Task: estimate the r2SCAN result for LaAu4In in F-43m.
Answer: formation energy -0.52 eV atom⁻¹

Q: What does PBEsol give for cesium hexachloroniobate(V) (CsNbCl6) in R-3m?
A: The formation energy is -1.56 eV atom⁻¹.

Q: What does PBEsol give for In3PAs2 in P3m1?
A: The formation energy is -0.20 eV atom⁻¹.

Task: estimate the r2SCAN result for ScAgS2 in P3m1.
Answer: formation energy -1.43 eV atom⁻¹

Task: estimate the PBEsol result for CdBi2Te2Se2 in C2.
Answer: formation energy -0.20 eV atom⁻¹

Q: What does HSE06 give for BaPdZn2 in R3m?
A: The formation energy is -0.51 eV atom⁻¹.

Q: What does PBEsol give for K2NaRhI4Br2 in C2/m?
A: The formation energy is -1.16 eV atom⁻¹.

Task: estimate the HSE06 result for In5Ga2P3Sb4 in R3m.
Answer: formation energy -0.17 eV atom⁻¹

Q: What does PBEsol give for Ti2W4CN5 in P3m1?
A: The formation energy is -0.75 eV atom⁻¹.

Q: What does r2SCAN+rVV10 give for MgCdZn2Se4 in I-42m (remark: doubtful: it includes the strain energy of another functional's geometry)?
A: The formation energy is -0.94 eV atom⁻¹.

Q: What does PBEsol give for CaPtAs in P-6m2?
A: The formation energy is -1.00 eV atom⁻¹.

Q: What does r2SCAN+SOC give for Hf3ScAg4 in I4mm?
A: The formation energy is -0.12 eV atom⁻¹.

Q: What does PET-OMAD-S+D3(BJ) (machine-learned potential) give for In2P2S2Te5Se in P1?
A: The formation energy is -0.09 eV atom⁻¹.

Task: estimate the LDA result for barium calcium tungstate (Ba2CaWO6) in I4/m.
Answer: formation energy -3.18 eV atom⁻¹

Q: What does LDA give for HfZrMoCo in P4mm (remark: doubtful: it includes the strain energy of another functional's geometry)?
A: The formation energy is -0.17 eV atom⁻¹.

Q: What does HSE06 give for LiCd2GaS4 in I-42m?
A: The formation energy is -0.97 eV atom⁻¹.

Task: estimate the RPA@r2SCAN result for CsK2As in Fm-3m.
Answer: formation energy -0.43 eV atom⁻¹

Task: estimate the PET-MAD-S 1.6+D3(BJ) (machine-learned potential) result for I4Br3F in Imm2.
Answer: formation energy -0.53 eV atom⁻¹

Task: estimate the PBEsol result for Mg3Y2Hf in P4/mmm.
Answer: formation energy 0.04 eV atom⁻¹

Task: estimate the PBEsol result for Pb3SnO in Pm-3m.
Answer: formation energy -0.34 eV atom⁻¹

Task: estimate the WC result for YSc2In3N6 in P-3m1 (remark: doubtful: it includes the strain energy of another functional's geometry).
Answer: formation energy -1.14 eV atom⁻¹

Task: estimate the PBEsol result for YLuZnIn in I4/mmm.
Answer: formation energy -0.43 eV atom⁻¹

Task: estimate the optB88-vdW result for KAgPbF6 in P312.
Answer: formation energy -2.09 eV atom⁻¹

Task: estimate the HSE06 result for Cs2ThSnS4 in P2/m.
Answer: formation energy -1.47 eV atom⁻¹

Task: estimate the rVV10 result for Sn4S5Te3 in P3m1.
Answer: formation energy -0.28 eV atom⁻¹

Task: estimate the r2SCAN result for copper gallium sulfide (CuGaS2) in P6_3/mmc.
Answer: formation energy -0.48 eV atom⁻¹

Task: estimate the MS-B86bl result for Y4SbS3 in Cmmm.
Answer: formation energy -1.76 eV atom⁻¹

Q: What does r2SCAN+rVV10 give for OsTlCl6 in R-3m?
A: The formation energy is -0.86 eV atom⁻¹.

Task: estimate the PET-OMat-S (machine-learned potential) result for Hg4Cu in I4/mmm.
Answer: formation energy 0.15 eV atom⁻¹

Task: estimate the LDA result for VRh in P4/mmm.
Answer: formation energy -0.37 eV atom⁻¹

Task: estimate the PBEsol result for CaRhAs in P-6m2.
Answer: formation energy -0.81 eV atom⁻¹

Q: What does r2SCAN+rVV10+SOC give for ZnNS3 in C2/m?
A: The formation energy is 0.05 eV atom⁻¹.